DFT results

With r2SCAN, we obtain for Li3Ag (#59) a root mean square Fermi velocity of 7.99 10⁵ m/s, a plasma frequency along the a axis of 6.08 eV, a plasma energy along the b direction of 5.83 eV and a plasma frequency along the c axis of 5.83 eV.
With r2SCAN, we obtain for A15 Mo3Ir a root mean square Fermi velocity of 3.27 10⁵ m/s, a plasma frequency along the a axis of 4.46 eV, a plasma energy along the b direction of 4.46 eV and a plasma frequency along the c axis of 4.46 eV.
Calculations on Sc5BS4 (#87) with r2SCAN yield a root mean square Fermi velocity of 6.10 10⁵ m/s, a plasma frequency along the a axis of 3.90 eV, a plasma energy along the b direction of 3.90 eV and a plasma frequency along the c axis of 4.49 eV.
Calculations on ZrGe (Pm-3m) with r2SCAN yield a root mean square Fermi velocity of 3.97 10⁵ m/s, a plasma frequency along the a axis of 5.49 eV, a plasma energy along the b direction of 5.49 eV and a plasma frequency along the c axis of 5.49 eV.
With r2SCAN, we obtain for Hf3Sb (#82) a root mean square Fermi velocity of 1.79 10⁵ m/s, a plasma frequency along the a axis of 1.17 eV, a plasma energy along the b direction of 1.17 eV and a plasma frequency along the c axis of 1.88 eV.
With r2SCAN, we obtain for Al3Si (#221) a root mean square Fermi velocity of 14.48 10⁵ m/s.
With r2SCAN, we obtain for Ba2TaNb4O9 (P4/mmm) a root mean square Fermi velocity of 5.92 10⁵ m/s, a plasma frequency along the a axis of 3.69 eV, a plasma energy along the b direction of 3.69 eV and a plasma frequency along the c axis of 0.87 eV.
Calculations on ZrTaC2 (#166) with r2SCAN yield a root mean square Fermi velocity of 8.10 10⁵ m/s, a plasma frequency along the a axis of 6.06 eV, a plasma energy along the b direction of 6.06 eV and a plasma frequency along the c axis of 6.60 eV.
With r2SCAN, we obtain for ZrNb2C3 (#71) a root mean square Fermi velocity of 7.47 10⁵ m/s, a plasma frequency along the a axis of 6.23 eV, a plasma energy along the b direction of 6.51 eV and a plasma frequency along the c axis of 5.53 eV.
Calculations on SrPd3Zn2 (#191) with r2SCAN yield a root mean square Fermi velocity of 8.32 10⁵ m/s, a plasma frequency along the a axis of 3.58 eV, a plasma energy along the b direction of 3.58 eV and a plasma frequency along the c axis of 7.52 eV.
Calculations on Hf2S (#194) with r2SCAN yield a root mean square Fermi velocity of 4.22 10⁵ m/s, a plasma frequency along the a axis of 2.98 eV, a plasma energy along the b direction of 2.98 eV and a plasma frequency along the c axis of 3.02 eV.
With r2SCAN, we obtain for Sc2Mo (#63) a root mean square Fermi velocity of 2.00 10⁵ m/s, a plasma frequency along the a axis of 1.81 eV, a plasma energy along the b direction of 2.61 eV and a plasma frequency along the c axis of 2.41 eV.
With r2SCAN, we obtain for Ti5Al2Sn (#139) a root mean square Fermi velocity of 2.57 10⁵ m/s, a plasma frequency along the a axis of 2.89 eV, a plasma energy along the b direction of 2.89 eV and a plasma frequency along the c axis of 2.08 eV.
With r2SCAN, we obtain for Hf4Ni3Rh (Pmm2) a root mean square Fermi velocity of 3.38 10⁵ m/s, a plasma frequency along the a axis of 3.49 eV, a plasma energy along the b direction of 3.56 eV and a plasma frequency along the c axis of 3.34 eV.
Calculations on Ba4PbBi3O12 (#2) with r2SCAN yield a root mean square Fermi velocity of 5.47 10⁵ m/s, a plasma frequency along the a axis of 2.41 eV, a plasma energy along the b direction of 2.43 eV and a plasma frequency along the c axis of 2.54 eV.
Calculations on Ta4GaC3 (#194) with r2SCAN yield a root mean square Fermi velocity of 5.17 10⁵ m/s, a plasma frequency along the a axis of 4.20 eV, a plasma energy along the b direction of 4.20 eV and a plasma frequency along the c axis of 3.69 eV.